{"compound": "TiNbPd2Si2", "space_group": "Pmn21", "method": "DFT (PBEsol)", "remark": "doubtful: the average over energy may be far from the value at the Fermi level itself, and can even change the other way", "near-Fermi-level density of states (DOS, window half-width ≈ 0.4 eV) [states/eV per atom]": 0.560}
{"compound": "Pb2Sn2SeTe3", "space_group": "C2/m", "method": "r2SCAN meta-GGA", "theoretical smallest direct gap [eV]": 0.450}